| formula | symmetry | case | functional | remark | ΔE relative to the P4mm configuration [meV/atom] |
|---|---|---|---|---|---|
| ZrV2WN2 | P21/m | - | HSE12s | doubtful: it includes the strain energy of another functional's geometry | -102.6 |
| TaNbWMo | P4/nmm | - | TM | doubtful: it includes the strain energy of another functional's geometry | 0.975 |
| MgTaPtAu | I-4m2 | - | DFT-r2SCAN | doubtful | 10.20 |
| K2Mg2SbBi | Pmma | - | DFT-PBEsol | - | -0.194 |
| LaCu2BiO2Te2 | Cmm2 | Cmm2 ordered phase | DFT-r2SCAN | - | -6.894 |
| Re2AlGaSi2 | I-4m2 | - | DFT-PBEsol | - | 4.648 |